Relaxed structures from a DFT study of ClF3 adsorbed on chlorinated monoclinic HfO2(-111), with 2.3 terminal Cl and 6.9 bridging Cl per nm²

They can include metastable forms and reference structures, such as a clean host or a free molecule. Learned potentials proposed many of the starting structures, and made any amorphous part.

A slab (Cl25F3Hf36O60), relaxed in r2SCAN+rVV10 with the first 42 atoms held:
124
Lattice="11.8704 0 0 -4.9449 11.0328 0 0 0 32" pbc="T T F"
Cl 4.511 2.11 5
Cl -1.092 5.788 5.001
Cl 5.171 9.465 5
Cl -0.351 2.509 5.469
Cl 5.913 6.187 5.468
Cl 0.31 9.863 5.469
Cl 7.944 3.608 5.684
Cl 2.34 7.286 5.684
Cl -3.265 10.963 5.684
Cl 7.888 0.628 5.99
Cl 2.283 4.305 5.99
Cl -3.322 7.982 5.99
O 10.39 0.469 7.192
Hf 9.594 2.335 7.177
O 4.785 4.146 7.191
Hf 3.989 6.012 7.177
O -0.821 7.824 7.192
Hf -1.616 9.69 7.177
Hf 3.752 2.41 7.281
Hf -1.853 6.087 7.281
Hf 4.412 9.765 7.281
O 4.139 0.48 7.472
O -1.466 4.158 7.473
O 4.799 7.835 7.473
Hf 6.124 0.074 7.667
Hf 0.519 3.752 7.667
Hf 6.784 7.429 7.666
O 1.78 2.051 7.759
O 8.045 5.729 7.76
O 2.44 9.406 7.759
Hf 0.452 0.42 7.875
Hf 6.717 4.098 7.874
Hf 1.112 7.775 7.874
O 5.896 2.092 8.122
O 0.29 5.77 8.122
O 6.556 9.447 8.122
O -0.585 2.196 8.509
O 5.681 5.873 8.509
O 0.076 9.551 8.509
O 8.383 2.891 8.671
O 2.777 6.569 8.671
O -2.828 10.246 8.671
O 3.766 2.917 9.388
O -1.845 6.605 9.383
O 4.422 10.279 9.373
O 6.62 0.193 9.75
O 1.027 3.867 9.742
O 7.276 7.542 9.743
O 0.229 0.293 9.985
O 6.491 3.969 9.982
O 0.888 7.647 9.993
Hf 5.457 2.023 10.259
Hf -0.167 5.721 10.284
Hf 6.101 9.382 10.27
O -1.404 4.089 10.432
O 4.843 7.758 10.443
O 4.199 0.414 10.458
Hf -0.273 2.311 10.627
Hf 5.986 5.991 10.624
Hf 8.538 3.497 10.65
Hf 2.916 7.156 10.666
Hf 0.374 9.69 10.684
Hf -2.68 10.842 10.679
O 9.676 1.696 10.836
O 4.061 5.355 10.841
O -1.539 9.051 10.855
Hf 8.435 0.058 10.96
Hf 2.802 3.733 10.96
Hf -2.781 7.42 10.97
O 1.762 1.819 11.292
O 8.021 5.511 11.28
O 2.405 9.18 11.29
O 7.251 1.925 11.48
O 1.627 5.576 11.517
O -3.972 9.271 11.479
O 4.496 2.814 11.88
O -1.105 6.526 11.883
O 5.143 10.172 11.86
O -0.103 2.921 12.638
O 6.128 6.571 12.643
O 8.889 3.623 12.727
O 0.493 10.242 12.743
O 3.24 7.231 12.753
O -2.354 10.958 12.775
O 7.999 0.021 13.113
O 2.395 3.657 13.13
O -3.219 7.374 13.126
O 0.165 0.077 13.427
Hf 1.548 1.656 13.419
O 6.493 3.766 13.415
Hf 7.824 5.376 13.401
Hf 2.175 9.049 13.404
Hf 7.78 2.046 13.504
O 0.87 7.403 13.523
Hf -3.493 9.398 13.532
Hf 2.126 5.685 13.56
O 9.743 1.638 13.807
Hf 4.532 3.321 13.867
O 4.105 5.246 13.893
O -1.517 9.002 13.936
Hf -1.105 7.072 14.008
Hf 5.139 10.722 13.962
Hf -1.338 3.469 14.13
O -2.138 5.335 14.137
Hf 4.887 7.116 14.135
O 4.087 8.981 14.113
O 3.445 1.636 14.245
Hf -0.723 10.789 14.437
Cl 6.1 1.564 15.173
Cl 6.592 8.744 15.171
Cl 0.403 5.141 15.265
Cl 0.314 2.195 15.607
Cl 6.583 5.805 15.599
Cl 1.201 9.526 15.627
Cl -3.005 10.565 15.715
Cl 8.634 3.28 15.805
Cl 3.029 6.875 15.859
Cl -1.696 7.342 16.348
Cl 4.556 11.021 16.29
Cl 3.876 3.688 16.415
F 4.329 0.269 16.497
Cl 3.324 1.687 17.684
F 2.881 0.388 18.655
F 2.522 2.712 18.684

A slab (Cl25F3Hf36O60), relaxed in r2SCAN+rVV10 with the first 42 atoms held:
124
Lattice="11.8704 0 0 -4.9449 11.0328 0 0 0 32" pbc="T T F"
Cl 4.511 2.11 5
Cl -1.092 5.788 5.001
Cl 5.171 9.465 5
Cl -0.351 2.509 5.469
Cl 5.913 6.187 5.468
Cl 0.31 9.863 5.469
Cl 7.944 3.608 5.684
Cl 2.34 7.286 5.684
Cl -3.265 10.963 5.684
Cl 7.888 0.628 5.99
Cl 2.283 4.305 5.99
Cl -3.322 7.982 5.99
O 10.39 0.469 7.192
Hf 9.594 2.335 7.177
O 4.785 4.146 7.191
Hf 3.989 6.012 7.177
O -0.821 7.824 7.192
Hf -1.616 9.69 7.177
Hf 3.752 2.41 7.281
Hf -1.853 6.087 7.281
Hf 4.412 9.765 7.281
O 4.139 0.48 7.472
O -1.466 4.158 7.473
O 4.799 7.835 7.473
Hf 6.124 0.074 7.667
Hf 0.519 3.752 7.667
Hf 6.784 7.429 7.666
O 1.78 2.051 7.759
O 8.045 5.729 7.76
O 2.44 9.406 7.759
Hf 0.452 0.42 7.875
Hf 6.717 4.098 7.874
Hf 1.112 7.775 7.874
O 5.896 2.092 8.122
O 0.29 5.77 8.122
O 6.556 9.447 8.122
O -0.585 2.196 8.509
O 5.681 5.873 8.509
O 0.076 9.551 8.509
O 8.383 2.891 8.671
O 2.777 6.569 8.671
O -2.828 10.246 8.671
O 3.759 2.92 9.384
O -1.842 6.599 9.391
O 4.419 10.279 9.386
O 6.621 0.19 9.747
O 1.019 3.868 9.747
O 7.287 7.545 9.746
O 0.23 0.29 9.987
O 6.494 3.968 9.984
O 0.886 7.644 9.986
Hf 5.44 2.031 10.28
Hf -0.16 5.704 10.277
Hf 6.097 9.391 10.284
O 4.188 0.407 10.448
O -1.411 4.088 10.446
O 4.855 7.765 10.444
Hf -0.277 2.319 10.635
Hf 5.991 5.992 10.624
Hf 0.385 9.669 10.623
Hf 8.528 3.481 10.668
Hf 2.925 7.161 10.663
Hf -2.684 10.832 10.669
O 9.673 1.694 10.831
O 4.068 5.37 10.829
O -1.54 9.039 10.837
Hf 8.43 0.064 10.979
Hf 2.827 3.737 10.978
Hf -2.792 7.414 10.974
O 1.748 1.82 11.303
O 8.02 5.498 11.294
O 2.415 9.18 11.29
O 7.243 1.915 11.504
O 1.636 5.59 11.505
O -3.975 9.26 11.517
O 4.495 2.838 11.876
O -1.115 6.496 11.892
O 5.157 10.201 11.881
O 6.15 6.59 12.642
O 0.531 10.258 12.641
O -0.138 2.915 12.663
O 3.252 7.274 12.742
O 8.858 3.604 12.758
O -2.365 10.931 12.752
O 7.975 0.004 13.141
O 2.376 3.684 13.136
O -3.222 7.35 13.142
Hf 1.537 1.683 13.419
Hf 7.81 5.351 13.417
Hf 2.213 9.039 13.409
O 0.209 0.057 13.509
O 6.466 3.74 13.485
O 0.87 7.425 13.473
Hf 7.731 2.027 13.563
Hf 2.14 5.707 13.552
Hf -3.478 9.376 13.569
O 9.719 1.625 13.805
O 4.121 5.305 13.8
O -1.495 8.963 13.844
Hf -1.097 7.029 13.945
Hf 4.496 3.37 13.985
Hf 5.162 10.73 13.996
O 3.454 1.63 14.103
Hf 4.917 7.126 14.138
O 4.13 8.989 14.114
Hf -0.697 10.8 14.136
Hf -1.361 3.444 14.19
O -2.168 5.313 14.209
Cl 5.963 1.453 15.239
Cl 0.402 5.172 15.216
Cl 6.657 8.815 15.267
Cl 0.33 2.186 15.616
Cl 6.583 5.841 15.608
Cl 0.985 9.523 15.601
Cl 8.492 3.185 15.766
Cl 2.987 6.942 15.799
Cl -2.626 10.627 15.81
Cl 3.79 3.668 16.277
Cl -1.744 7.431 16.331
Cl 4.473 11.018 16.292
F -1.201 4.342 17.357
Cl 9.395 5.438 17.979
F 8.14 6.418 18.621
F 8.927 4.221 18.979

A slab (Cl25F3Hf36O60), relaxed in r2SCAN+rVV10 with the first 42 atoms held:
124
Lattice="11.8704 0 0 -4.9449 11.0328 0 0 0 32" pbc="T T F"
Cl 4.511 2.11 5
Cl -1.092 5.788 5.001
Cl 5.171 9.465 5
Cl -0.351 2.509 5.469
Cl 5.913 6.187 5.468
Cl 0.31 9.863 5.469
Cl 7.944 3.608 5.684
Cl 2.34 7.286 5.684
Cl -3.265 10.963 5.684
Cl 7.888 0.628 5.99
Cl 2.283 4.305 5.99
Cl -3.322 7.982 5.99
O 10.39 0.469 7.192
Hf 9.594 2.335 7.177
O 4.785 4.146 7.191
Hf 3.989 6.012 7.177
O -0.821 7.824 7.192
Hf -1.616 9.69 7.177
Hf 3.752 2.41 7.281
Hf -1.853 6.087 7.281
Hf 4.412 9.765 7.281
O 4.139 0.48 7.472
O -1.466 4.158 7.473
O 4.799 7.835 7.473
Hf 6.124 0.074 7.667
Hf 0.519 3.752 7.667
Hf 6.784 7.429 7.666
O 1.78 2.051 7.759
O 8.045 5.729 7.76
O 2.44 9.406 7.759
Hf 0.452 0.42 7.875
Hf 6.717 4.098 7.874
Hf 1.112 7.775 7.874
O 5.896 2.092 8.122
O 0.29 5.77 8.122
O 6.556 9.447 8.122
O -0.585 2.196 8.509
O 5.681 5.873 8.509
O 0.076 9.551 8.509
O 8.383 2.891 8.671
O 2.777 6.569 8.671
O -2.828 10.246 8.671
O 3.759 2.923 9.388
O -1.844 6.598 9.389
O 4.42 10.277 9.384
O 6.625 0.19 9.747
O 1.018 3.868 9.749
O 7.285 7.545 9.746
O 0.228 0.288 9.986
O 6.495 3.968 9.986
O 0.888 7.644 9.986
Hf 5.436 2.035 10.282
Hf -0.164 5.708 10.286
Hf 6.103 9.383 10.276
O 4.193 0.409 10.448
O -1.415 4.085 10.447
O 4.851 7.764 10.443
Hf -0.274 2.315 10.625
Hf 5.988 5.998 10.629
Hf 0.388 9.669 10.624
Hf 8.527 3.479 10.665
Hf 2.922 7.157 10.669
Hf -2.681 10.834 10.666
O 9.67 1.688 10.828
O 4.067 5.371 10.832
O -1.536 9.044 10.832
Hf 8.426 0.057 10.974
Hf 2.825 3.741 10.983
Hf -2.779 7.413 10.979
O 1.757 1.821 11.294
O 8.011 5.502 11.296
O 2.414 9.175 11.295
O 7.238 1.909 11.512
O 1.637 5.591 11.514
O -3.968 9.262 11.509
O 4.5 2.846 11.883
O -1.115 6.503 11.888
O 5.146 10.174 11.875
O -0.122 2.909 12.642
O 0.539 10.259 12.644
O 6.129 6.597 12.657
O -2.352 10.942 12.746
O 8.84 3.596 12.751
O 3.25 7.279 12.759
O 2.374 3.681 13.146
O -3.229 7.357 13.144
O 3.03 11.027 13.149
Hf 1.551 1.681 13.411
Hf 7.801 5.367 13.412
Hf 2.208 9.03 13.418
O 0.217 0.062 13.472
O 6.476 3.739 13.52
O 0.861 7.412 13.506
Hf 7.729 2.023 13.558
Hf 2.129 5.704 13.576
Hf -3.468 9.38 13.558
O 9.711 1.616 13.775
O 4.117 5.304 13.807
O -1.487 8.974 13.816
Hf 4.5 3.374 13.995
Hf -1.113 7.037 13.997
Hf 5.171 10.719 13.954
O 3.468 1.629 14.113
Hf -1.366 3.438 14.136
Hf -0.69 10.798 14.139
O -2.172 5.301 14.155
Hf 4.902 7.129 14.177
O 4.101 8.996 14.194
Cl 0.367 5.116 15.247
Cl 6.662 8.841 15.242
Cl 5.993 1.458 15.261
Cl 0.291 2.137 15.601
Cl 6.596 5.853 15.617
Cl 0.99 9.523 15.614
F 9.662 0.019 15.847
Cl 8.618 3.16 15.839
Cl 2.93 6.883 15.789
Cl -2.619 10.619 15.808
Cl 3.799 3.655 16.291
Cl -1.785 7.351 16.3
F 4.75 8.513 17.453
Cl 5.054 10.211 18.054
Cl 10.371 1.152 18.807
F 5.304 9.548 19.521

A slab (Cl25F3Hf36O60), relaxed in r2SCAN+rVV10 with the first 42 atoms held:
124
Lattice="11.8704 0 0 -4.9449 11.0328 0 0 0 32" pbc="T T F"
Cl 4.511 2.11 5
Cl -1.092 5.788 5.001
Cl 5.171 9.465 5
Cl -0.351 2.509 5.469
Cl 5.913 6.187 5.468
Cl 0.31 9.863 5.469
Cl 7.944 3.608 5.684
Cl 2.34 7.286 5.684
Cl -3.265 10.963 5.684
Cl 7.888 0.628 5.99
Cl 2.283 4.305 5.99
Cl -3.322 7.982 5.99
O 10.39 0.469 7.192
Hf 9.594 2.335 7.177
O 4.785 4.146 7.191
Hf 3.989 6.012 7.177
O -0.821 7.824 7.192
Hf -1.616 9.69 7.177
Hf 3.752 2.41 7.281
Hf -1.853 6.087 7.281
Hf 4.412 9.765 7.281
O 4.139 0.48 7.472
O -1.466 4.158 7.473
O 4.799 7.835 7.473
Hf 6.124 0.074 7.667
Hf 0.519 3.752 7.667
Hf 6.784 7.429 7.666
O 1.78 2.051 7.759
O 8.045 5.729 7.76
O 2.44 9.406 7.759
Hf 0.452 0.42 7.875
Hf 6.717 4.098 7.874
Hf 1.112 7.775 7.874
O 5.896 2.092 8.122
O 0.29 5.77 8.122
O 6.556 9.447 8.122
O -0.585 2.196 8.509
O 5.681 5.873 8.509
O 0.076 9.551 8.509
O 8.383 2.891 8.671
O 2.777 6.569 8.671
O -2.828 10.246 8.671
O 3.764 2.919 9.384
O -1.844 6.604 9.384
O 4.424 10.279 9.374
O 1.027 3.867 9.743
O 7.278 7.542 9.743
O 6.62 0.193 9.75
O 0.228 0.292 9.986
O 6.492 3.97 9.982
O 0.887 7.648 9.993
Hf 5.453 2.024 10.261
Hf -0.166 5.72 10.283
Hf 6.103 9.381 10.272
O -1.404 4.089 10.431
O 4.844 7.759 10.441
O 4.197 0.411 10.455
Hf -0.271 2.312 10.626
Hf 8.538 3.496 10.648
Hf 5.986 5.992 10.624
Hf 2.917 7.158 10.664
Hf 0.373 9.691 10.684
Hf -2.68 10.839 10.68
O 9.678 1.694 10.839
O 4.061 5.359 10.836
O -1.539 9.05 10.857
Hf 8.435 0.056 10.958
Hf 2.81 3.731 10.963
Hf -2.781 7.42 10.971
O 1.761 1.818 11.291
O 8.022 5.51 11.282
O 2.403 9.184 11.287
O 7.253 1.924 11.478
O 1.629 5.578 11.514
O -3.972 9.269 11.483
O 4.491 2.81 11.873
O -1.102 6.525 11.885
O 5.14 10.162 11.866
O -0.106 2.917 12.637
O 6.135 6.581 12.642
O 8.894 3.623 12.726
O 0.492 10.241 12.747
O 3.232 7.249 12.753
O -2.357 10.954 12.776
O 8.003 0.018 13.113
O 2.387 3.655 13.138
O -3.213 7.376 13.128
O 0.162 0.075 13.437
Hf 1.551 1.655 13.413
O 6.499 3.764 13.411
Hf 7.824 5.377 13.401
Hf 2.17 9.055 13.403
Hf 7.782 2.046 13.495
Hf 2.124 5.686 13.55
O 0.869 7.404 13.531
Hf -3.493 9.4 13.536
O 9.742 1.635 13.818
O 4.103 5.257 13.835
Hf 4.537 3.334 13.888
Hf -1.108 7.074 14.007
O -1.519 9.005 13.954
Hf 5.135 10.716 13.966
Hf -1.341 3.469 14.128
O -2.14 5.336 14.139
Hf 4.88 7.114 14.13
O 4.071 8.978 14.148
O 3.444 1.635 14.241
Hf -0.723 10.794 14.452
Cl 6.126 1.545 15.172
Cl 6.595 8.73 15.169
Cl 0.402 5.136 15.26
Cl 0.318 2.194 15.607
Cl 6.557 5.782 15.598
Cl 1.2 9.507 15.639
Cl -3.007 10.566 15.733
Cl 8.643 3.284 15.814
F 4.101 3.575 15.899
Cl 3.051 6.797 15.882
Cl 4.589 11.021 16.307
Cl -1.694 7.327 16.357
F 4.319 0.306 16.479
Cl 3.428 2.142 17.356
Cl 2.578 3.742 18.257
F 2.927 1.058 18.48

A slab (Cl25F3Hf36O60), relaxed in r2SCAN+rVV10 with the first 42 atoms held:
124
Lattice="11.8704 0 0 -4.9449 11.0328 0 0 0 32" pbc="T T F"
Cl 4.511 2.11 5
Cl -1.092 5.788 5.001
Cl 5.171 9.465 5
Cl -0.351 2.509 5.469
Cl 5.913 6.187 5.468
Cl 0.31 9.863 5.469
Cl 7.944 3.608 5.684
Cl 2.34 7.286 5.684
Cl -3.265 10.963 5.684
Cl 7.888 0.628 5.99
Cl 2.283 4.305 5.99
Cl -3.322 7.982 5.99
O 10.39 0.469 7.192
Hf 9.594 2.335 7.177
O 4.785 4.146 7.191
Hf 3.989 6.012 7.177
O -0.821 7.824 7.192
Hf -1.616 9.69 7.177
Hf 3.752 2.41 7.281
Hf -1.853 6.087 7.281
Hf 4.412 9.765 7.281
O 4.139 0.48 7.472
O -1.466 4.158 7.473
O 4.799 7.835 7.473
Hf 6.124 0.074 7.667
Hf 0.519 3.752 7.667
Hf 6.784 7.429 7.666
O 1.78 2.051 7.759
O 8.045 5.729 7.76
O 2.44 9.406 7.759
Hf 0.452 0.42 7.875
Hf 6.717 4.098 7.874
Hf 1.112 7.775 7.874
O 5.896 2.092 8.122
O 0.29 5.77 8.122
O 6.556 9.447 8.122
O -0.585 2.196 8.509
O 5.681 5.873 8.509
O 0.076 9.551 8.509
O 8.383 2.891 8.671
O 2.777 6.569 8.671
O -2.828 10.246 8.671
O 3.761 2.921 9.389
O -1.846 6.601 9.384
O 4.42 10.278 9.389
O 6.623 0.191 9.75
O 1.019 3.868 9.746
O 7.285 7.545 9.747
O 0.229 0.29 9.986
O 6.493 3.966 9.986
O 0.889 7.644 9.987
Hf 5.44 2.031 10.285
Hf -0.165 5.707 10.28
Hf 6.098 9.388 10.283
O 4.189 0.408 10.447
O -1.415 4.084 10.44
O 4.852 7.764 10.448
Hf -0.277 2.32 10.627
Hf 5.993 5.992 10.623
Hf 0.386 9.67 10.624
Hf 8.528 3.479 10.668
Hf 2.923 7.155 10.666
Hf -2.684 10.834 10.665
O 9.672 1.693 10.837
O 4.069 5.366 10.831
O -1.539 9.045 10.824
Hf 8.431 0.061 10.982
Hf 2.825 3.737 10.98
Hf -2.779 7.411 10.978
O 1.745 1.826 11.294
O 8.018 5.496 11.294
O 2.418 9.175 11.294
O 7.242 1.914 11.515
O 1.636 5.584 11.511
O -3.971 9.263 11.513
O 4.49 2.826 11.89
O -1.124 6.49 11.875
O 5.161 10.2 11.884
O 6.14 6.581 12.643
O 0.543 10.27 12.64
O -0.138 2.92 12.655
O 3.25 7.264 12.748
O -2.375 10.957 12.75
O 8.856 3.602 12.762
O 7.982 0.005 13.145
O 2.374 3.68 13.145
O -3.239 7.348 13.155
Hf 1.536 1.689 13.411
Hf 7.813 5.357 13.415
Hf 2.209 9.035 13.409
O 0.208 0.061 13.52
O 6.467 3.734 13.508
O 0.876 7.419 13.479
Hf 7.731 2.027 13.567
Hf 2.13 5.704 13.562
Hf -3.483 9.377 13.559
O -1.499 8.977 13.749
O 9.716 1.63 13.828
O 4.113 5.296 13.818
Hf 4.491 3.361 13.998
Hf -1.099 7.047 13.984
Hf 5.158 10.728 13.998
Hf 4.913 7.121 14.138
O 4.124 8.985 14.115
Hf -0.708 10.793 14.129
O 3.433 1.624 14.159
Hf -1.357 3.451 14.173
O -2.171 5.315 14.21
Cl 5.978 1.439 15.243
Cl 0.394 5.159 15.253
Cl 6.65 8.81 15.262
Cl 0.337 2.171 15.613
Cl 6.589 5.842 15.608
Cl 0.947 9.495 15.601
Cl 8.545 3.208 15.819
Cl 2.988 6.94 15.812
F -1.53 7.385 15.838
Cl -2.587 10.504 15.838
Cl 3.832 3.67 16.306
Cl 4.46 11.004 16.299
F -1.103 4.303 17.666
Cl -2.351 5.528 18.012
F 8.261 6.693 18.323
Cl -0.972 6.71 18.851
